Computed values

With PBE, we obtain for KLaRu$_{2}$O$_{6}$ in P4/mmm a density of states within about 0.4 eV of the Fermi energy of 0.631 states/eV per atom and a spin polarization P close to the Fermi level of 3.93 %. With PBE, we obtain for AlAg in P4/nmm a density of states within about 0.4 eV of the Fermi energy of 0.248 states/eV per atom. Calculations on TiAl in P$\bar{6}$m2 (1:1 superlattice) with PBE (remark: doubtful: the average over energy may be far from the value at the Fermi level itself, and can even change the other way) yield a density of states within about 0.4 eV of the Fermi energy of 1.094 states/eV per atom. Calculations on PdRuNi$_{2}$Ge$_{2}$Si$_{2}$ in Pm (2:2 superlattice) with r²SCAN+rVV10 yield a density of states within about 0.4 eV of the Fermi energy of 0.248 states/eV per atom. With PBE, we obtain for SiMoN$_{2}$ in P6$_{3}$/mmc a density of states within about 0.4 eV of the Fermi energy of 0.288 states/eV per atom. Calculations on NbMoSe4 in P-6m2 with LDA yield a density of states within about 0.4 eV of the Fermi energy of 0.392 states/eV per atom. Calculations on Ir$_{2}$Pd$_{3}$ in Immm with PBEsol yield a density of states within about 0.4 eV of the Fermi energy of 1.365 states/eV per atom. With PBEsol, we obtain for CoCu in P$\bar{3}$m1 a density of states within about 0.4 eV of the Fermi energy of 0.650 states/eV per atom, a spin polarization P close to the Fermi level of -48.96 % and a maximum local spin moment of 1.726 μ_B. With r2SCAN, we obtain for PdNiGeSi in Pm a density of states within about 0.4 eV of the Fermi energy of 0.263 states/eV per atom. Calculations on SrLaGe4 in P6/mmm (2 + 2 superlattice) with LDA yield a density of states within about 0.4 eV of the Fermi energy of 0.497 states/eV per atom. Calculations on Ru$_{4}$CuNi in P$\bar{3}$m1 (2:2 superlattice) with PBEsol yield a density of states within about 0.4 eV of the Fermi energy of 1.170 states/eV per atom. With LAK, we obtain for Hf$_{2}$Zn in I4/mmm a density of states within about 0.4 eV of the Fermi energy of 0.557 states/eV per atom. With revPBE, we obtain for BaNi$_{2}$P$_{2}$ in I4/mmm a density of states within about 0.4 eV of the Fermi energy of 0.724 states/eV per atom. With PBE, we obtain for PdAuSn4Bi4 in P2221 (2 + 2 superlattice) a density of states within about 0.4 eV of the Fermi energy of 0.475 states/eV per atom. With LDA, we obtain for AlAs in P6$_{3}$mc a density of states within about 0.4 eV of the Fermi energy of 0.446 states/eV per atom. Calculations on hcp Co in P6$_{3}$/mmc with PBE yield a density of states within about 0.4 eV of the Fermi energy of 0.888 states/eV per atom, a spin polarization P close to the Fermi level of -60.73 % and a maximum local spin moment of 1.628 μ_B. In experiments on it, the ordered moment is 1.72 μB (for Co, 0 K, neutron diffraction). Calculations on LiAg$_{2}$Ge in Fm$\bar{3}$m with PBEsol yield a density of states within about 0.4 eV of the Fermi energy of 0.238 states/eV per atom. Calculations on HfZrCN in P$\bar{6}$m2 (2:2 superlattice) with PBE yield a density of states within about 0.4 eV of the Fermi energy of 0.265 states/eV per atom. Calculations on ZrSnSe2S2 in Cmmm (1 + 1 superlattice) with PBEsol yield a density of states within about 0.4 eV of the Fermi energy of 0.179 states/eV per atom. With WC, we obtain for hcp Pt in P63/mmc a density of states within about 0.4 eV of the Fermi energy of 1.539 states/eV per atom. Calculations on VGeSe$_{4}$ in P$\bar{3}$m1 (1:1 superlattice) with r²SCAN+rVV10 (remark: doubtful: the average over energy may be far from the value at the Fermi level itself, and can even change the other way) yield a density of states within about 0.4 eV of the Fermi energy of 0.422 states/eV per atom. Calculations on LiSc in P4/nmm (4 + 4 superlattice) with LDA (VWN) yield a density of states within about 0.4 eV of the Fermi energy of 1.242 states/eV per atom. With PBE, we obtain for FeMoCo$_{3}$Pt$_{3}$ in Pmm2 (2:2 superlattice) a density of states within about 0.4 eV of the Fermi energy of 0.964 states/eV per atom, a spin polarization P close to the Fermi level of -28.48 % and a maximum local spin moment of 3.106 μ_B. Calculations on HfZrSe$_{2}$Te$_{2}$ in Cm (1:1 superlattice) with r²SCAN+D3(BJ)-ATM yield a density of states within about 0.4 eV of the Fermi energy of 0.154 states/eV per atom.